DFT results

crystal; case; functional; remark; harmonic vibrational wavenumber ν̃ [1/cm]
a-SiO₂ terminated by OH at an areal density of 4.1 nm⁻²; gain peak (mostly the O-C stretch of CH2 bonded to C and O) in the infrared difference spectrum (after less before, reacting groups only, field normal to the surface, 20 cm-1 line width) of the step O-H* + SiMe3(OEt) → O-SiMe2(OEt)* + CH4, A_cell = 1.5 nm²; r2SCAN+rVV10; "such values missed their lab check in r2SCAN+rVV10; one small patch, and a learned potential made the glass; the product may have lower forms"; 1043